iron gallium sulfide (FeGaS3) (space group Cmc21, No. 36); r2SCAN+rVV10; net magnetic moment μ: 0.00 μB per atom